Within r2SCAN, the (100) face of Y2Pt2Sn [No. 127] (11.4 Å thick film) is found to have a surface energy per unit area of 1.43 J/m².
The (100) face of MnNi2Cu [No. 139] (3.6 Å thick film) was studied in PET-OMat-S (machine-learned potential), where its surface energy per unit area equals 2.06 J/m².
The (100) face of Mg2ZnO3 [No. 129] (9.0 Å thick film) was studied in PBEsol+D3(BJ) (remark: doubtful: it includes the strain energy of another functional's geometry), where its surface energy per unit area equals 2.82 J/m².
Within HSE12s, the (11-20) face of KCuTe [No. 194] (4.4 Å thick film) (remark: doubtful: it includes the strain energy of another functional's geometry) is found to have a surface energy per unit area of 0.31 J/m².
Within PBEsol, the (11-20) face of BaCuSi [No. 187] (10.3 Å thick film) is found to have a surface energy per unit area of 0.85 J/m².
Within HISS+SOC, the (101) face of Zr4NiCu [No. 124] (8.0 Å thick film) (remark: doubtful: it includes the strain energy of another functional's geometry) is found to have a surface energy per unit area of 1.82 J/m².
The (10-10) surface of Mg6ZnIn2 [P-62m] (7.0 Å film) was studied in r2SCAN, where its surface energy per unit area equals 0.67 J/m².
Within PET-OMat-S (machine-learned potential), the (010) face of Sc3P [No. 62] (8.3 Å thick film) is found to have a surface energy per unit area of 1.23 J/m².
The (10-10) face of LaMn3Ge2 [No. 194] (10.5 Å thick film) was studied in r2SCAN (remark: doubtful: the cell isn't fully relaxed), where its surface energy per unit area equals 1.26 J/m².
The (110) face of Mn2CoSn [No. 216] (8.4 Å thick film) was studied in HSE06 (remark: doubtful: it includes the strain energy of another functional's geometry), where its surface energy per unit area equals 0.26 J/m².
Within rev-vdW-DF2, the (110) face of NbRu3Ge2 [No. 123] (6.3 Å thick film) (remark: doubtful: it includes the strain energy of another functional's geometry) is found to have a surface energy per unit area of 1.68 J/m².
Within PET-OMat-S (machine-learned potential), the (11-20) face of CuIrS2 [No. 166] (7.1 Å thick film) is found to have a surface energy per unit area of 0.88 J/m².
The (110) face of Rh3Cu4 [No. 139] (5.7 Å thick film) was studied in PBEsol, where its surface energy per unit area equals 2.34 J/m².
The (10-11) face of GeSb2Te4 [No. 166] (7.3 Å thick film) was studied in PET-OMat-S (machine-learned potential), where its surface energy per unit area equals 0.16 J/m².
Within r2SCAN, the (010) face of ordered CdS0.75Te0.25 [No. 8] (10.6 Å thick film) is found to have a surface energy per unit area of 0.31 J/m².
Within PET-OMAD-S (machine-learned potential), the (010) face of Ag6ZnGa5 [No. 12] (13.1 Å thick film) is found to have a surface energy per unit area of 0.87 J/m².
Within PBEsol, the (010) face of Ca2ScSbO6 [No. 14] (11.3 Å thick film) is found to have a surface energy per unit area of 1.40 J/m².
Within PET-OMAD-S (machine-learned potential), the (0001) surface of C40 TiSi2 [P6222] (10.9 Å film) is found to have a surface energy per unit area of 2.01 J/m².
Within PBEsol, the (11-20) surface of YSeF [P63/mmc] (9.9 Å film) is found to have a surface energy per unit area of 0.82 J/m².
Within BEEF-vdW, the (101) face of Zr6C2N [No. 136] (9.5 Å thick film) (remark: doubtful: it includes the strain energy of another functional's geometry) is found to have a surface energy per unit area of 2.33 J/m².
Within r2SCAN+D3(BJ)-ATM, the (10-10) face of MgAu4CuAl2 [No. 166] (6.4 Å thick film) (remark: doubtful: the cells may differ in a second way, such as a distortion that only some of them made, so their differences needn't come from the stated change) is found to have a surface energy per unit area of 1.21 J/m².
Within rev-vdW-DF2, the (10-10) face of Nb6CN2 [No. 162] (18.4 Å thick film) (remark: doubtful: it includes the strain energy of another functional's geometry) is found to have a surface energy per unit area of 3.00 J/m².
Within PBEsol, the (100) surface of VW3N4 [Imm2] (7.1 Å film) is found to have a surface energy per unit area of 2.49 J/m².
The (110) face of Ti5Ru3 [No. 123] (4.3 Å thick film) was studied in r2SCAN, where its surface energy per unit area equals 2.33 J/m².
Within MACE-MPA-0 (machine-learned potential), the (001) face of V2MoO6 [No. 136] (8.2 Å thick film) is found to have a surface energy per unit area of 1.12 J/m².
Within MACE-MPA-0 (machine-learned potential), the (100) surface of NpAu2Si2 [I4/mmm] (8.3 Å film) is found to have a surface energy per unit area of 1.09 J/m².
The (100) surface of FePtNi2 [I4/mmm] (7.3 Å film) was studied in r2SCAN (remark: doubtful: it includes the strain energy of another functional's geometry), where its surface energy per unit area equals 2.35 J/m².
The (110) surface of AuBi [Fm-3m] (6.2 Å film) was studied in HSE06 (remark: doubtful: it includes the strain energy of another functional's geometry), where its surface energy per unit area equals 0.43 J/m².
Within HSEsol, the (10-10) face of Ti3Pd3Ge2Si [No. 189] (5.7 Å thick film) (remark: doubtful: it includes the strain energy of another functional's geometry) is found to have a surface energy per unit area of 2.31 J/m².
The (100) surface of CdHgS2 [Pna21] (7.2 Å film) was studied in r2SCAN, where its surface energy per unit area equals 0.29 J/m².
The (100) face of ordered In0.8Al0.2P [No. 119] (8.2 Å thick film) was studied in PBEsol, where its surface energy per unit area equals 0.72 J/m².
The (100) face of ordered CdS0.2Te0.8 [No. 44] (9.0 Å thick film) was studied in mBEEF (remark: doubtful: it includes the strain energy of another functional's geometry), where its surface energy per unit area equals 0.22 J/m².